the elementary step IrCl(CO)* → Ir(CO)* + Cl* on the Si-terminated (011) surface of IrSi (axes b < a < c) was studied in harmonic transition-state theory on r2SCAN+rVV10//rev-vdW-DF2 (remark: the same calculation in rev-vdW-DF2 missed its lab check on barriers), where its 200 °C forward rate constant, log10(k/s⁻¹) equals 7.1, its 300 °C forward rate constant, log10(k/s⁻¹) equals 8.0, its 400 °C forward rate constant, log10(k/s⁻¹) equals 8.7 and its log₁₀(k_−1/s⁻¹), reverse step, per site with θ = 1 for each reacting adsorbate, T = 300 °C equals 4.8. Within harmonic transition-state theory on rev-vdW-DF2, Zn(C2H5)2* → Zn(C2H5)* + C2H5* on Ir(111) (remark: this method missed its lab check on barriers; it probably has a faster way to split; further bonds break past the saddle) is found to have a 200 °C forward rate constant, log10(k/s⁻¹) of 12.2, a 300 °C forward rate constant, log10(k/s⁻¹) of 12.2, a 400 °C forward rate constant, log10(k/s⁻¹) of 12.3, a log₁₀(k_−1/s⁻¹), reverse step, per site with θ = 1 for each reacting adsorbate, T = 300 °C of 4.2 and a log10 of the reactive sticking probability at 300 °C of 0.0. the reaction MoO2Cl2* → MoOCl2* + O* on Mo(321) precovered with 10.8 O per nm² (1.11 nm² cell) was studied in harmonic transition-state theory on RPBE//rev-vdW-DF2 (remark: the layer rearranges into a higher form than its reference, and a lower one may exist; an adsorbed state may be short-lived; the barrier may be far too high, as the path may not begin at the reactant's lowest pose; the saddle has no imaginary mode on a rigid slab; an earlier saddle may be higher; may be too fast, as any rise to the separated fragments isn't counted), where its 200 °C forward rate constant, log10(k/s⁻¹) equals 8.0, its 300 °C forward rate constant, log10(k/s⁻¹) equals 8.9 and its 400 °C forward rate constant, log10(k/s⁻¹) equals 9.5. the bond-breaking step that turns adsorbed CH3CH2C into adsorbed CH3CHC plus hydrogen adatom on N/Ti-terminated TiN(100) was studied in harmonic transition-state theory on rev-vdW-DF2 (remark: this method missed its lab check on barriers), where its 200 °C forward rate constant, log10(k/s⁻¹) equals 4.0, its 300 °C forward rate constant, log10(k/s⁻¹) equals 5.5, its 400 °C forward rate constant, log10(k/s⁻¹) equals 6.7 and its log₁₀(k_−1/s⁻¹), reverse step, per site with θ = 1 for each reacting adsorbate, T = 300 °C equals 8.9. Within harmonic transition-state theory on optB88-vdW//rev-vdW-DF2, the bond-breaking step that turns adsorbed CH3CCCCH2 into adsorbed CH2CCCCH2 plus hydrogen adatom on Co/Si-terminated CoSi2(110) (remark: the same calculation in rev-vdW-DF2 missed its lab check on barriers) is found to have a 200 °C forward rate constant, log10(k/s⁻¹) of 4.5, a 300 °C forward rate constant, log10(k/s⁻¹) of 5.9, a 400 °C forward rate constant, log10(k/s⁻¹) of 6.9 and a log₁₀(k_−1/s⁻¹), reverse step, per site with θ = 1 for each reacting adsorbate, T = 300 °C of 9.8. Within harmonic transition-state theory on RPBE//rev-vdW-DF2, the reaction Zn(N(CH3)2)(C2H5)* → Zn(C2H5)* + N(CH3)2* on W(110) (remark: no saddle, as the path falls straight to the products) is found to have a 200 °C forward rate constant, log10(k/s⁻¹) of 13.0, a 300 °C forward rate constant, log10(k/s⁻¹) of 13.1, a 400 °C forward rate constant, log10(k/s⁻¹) of 13.1, a log₁₀(k_−1/s⁻¹), reverse step, per site with θ = 1 for each reacting adsorbate, T = 300 °C of 7.7 and a log10 of the reactive sticking probability at 300 °C of 0.0. decomposition of surface-bound SiIOH to SiOH* and I* on Ru/Si-terminated CsCl-type RuSi (110) was studied in harmonic transition-state theory on optB88-vdW//rev-vdW-DF2 (remark: the same calculation in rev-vdW-DF2 missed its lab check on barriers), where its 200 °C forward rate constant, log10(k/s⁻¹) equals 11.4, its 300 °C forward rate constant, log10(k/s⁻¹) equals 11.5, its 400 °C forward rate constant, log10(k/s⁻¹) equals 11.7 and its log₁₀(k_−1/s⁻¹), reverse step, per site with θ = 1 for each reacting adsorbate, T = 300 °C equals 8.5. TiBr* dissociation to Ti* and Br* on γ-TiAl(110) with Al termination was studied in harmonic transition-state theory on r2SCAN+rVV10//rev-vdW-DF2 (remark: the same calculation in rev-vdW-DF2 missed its lab check on barriers; the energy of spin polarization is rev-vdW-DF2's; the slab's lower magnetic state isn't used), where its 200 °C forward rate constant, log10(k/s⁻¹) equals 1.5, its 300 °C forward rate constant, log10(k/s⁻¹) equals 3.3, its 400 °C forward rate constant, log10(k/s⁻¹) equals 4.7 and its log₁₀(k_−1/s⁻¹), reverse step, per site with θ = 1 for each reacting adsorbate, T = 300 °C equals 11.9. Within harmonic transition-state theory on rev-vdW-DF2, bond scission in MoO2(NH2)Cl2* to give MoO2Cl2* and NH2* on a β-Mo2N(001) slab terminated by Mo and N atoms (remark: this method missed its lab check on barriers) is found to have a 200 °C forward rate constant, log10(k/s⁻¹) of 7.6, a 300 °C forward rate constant, log10(k/s⁻¹) of 8.6, a 400 °C forward rate constant, log10(k/s⁻¹) of 9.2 and a log₁₀(k_−1/s⁻¹), reverse step, per site with θ = 1 for each reacting adsorbate, T = 300 °C of 2.5. Within harmonic transition-state theory on rev-vdW-DF2, dissociation of adsorbed cyclo[CH2CH2CH2CH2CH2CH2] into cyclo[CH2CH2CH2CH2CH2CH]* and H* on Rh(211) (remark: this method missed its lab check on barriers) is found to have a 200 °C forward rate constant, log10(k/s⁻¹) of 8.9, a 300 °C forward rate constant, log10(k/s⁻¹) of 9.5, a 400 °C forward rate constant, log10(k/s⁻¹) of 10.0, a log₁₀(k_−1/s⁻¹), reverse step, per site with θ = 1 for each reacting adsorbate, T = 300 °C of 7.2 and a log10 of the reactive sticking probability at 300 °C of 0.0. the reaction SiF3* → SiF2* + F* on Si/Ti-terminated C54-TiSi2(131) (axes a < b < c) was studied in harmonic transition-state theory on optB88-vdW//rev-vdW-DF2 (remark: the same calculation in rev-vdW-DF2 missed its lab check on barriers), where its 200 °C forward rate constant, log10(k/s⁻¹) equals 11.6, its 300 °C forward rate constant, log10(k/s⁻¹) equals 11.8, its 400 °C forward rate constant, log10(k/s⁻¹) equals 12.0 and its log₁₀(k_−1/s⁻¹), reverse step, per site with θ = 1 for each reacting adsorbate, T = 300 °C equals 6.9. the bond-breaking step that turns adsorbed NHCHCHNH into adsorbed NHCHCHN plus hydrogen adatom on Al/Ni-terminated NiAl(110) was studied in harmonic transition-state theory on optB88-vdW//rev-vdW-DF2 (remark: the same calculation in rev-vdW-DF2 missed its lab check on barriers), where its 200 °C forward rate constant, log10(k/s⁻¹) equals 5.6, its 300 °C forward rate constant, log10(k/s⁻¹) equals 7.1, its 400 °C forward rate constant, log10(k/s⁻¹) equals 8.2, its log₁₀(k_−1/s⁻¹), reverse step, per site with θ = 1 for each reacting adsorbate, T = 300 °C equals 1.9 and its log10 of the reactive sticking probability at 300 °C equals 0.0.